DFT results

| crystal | space group | system | method | volume [Å³ per atom] |
|---|---|---|---|---|
| C4H7BrINTe2 | Cc | at a pressure of 6 GPa | r²SCAN+D4 | 12.6 |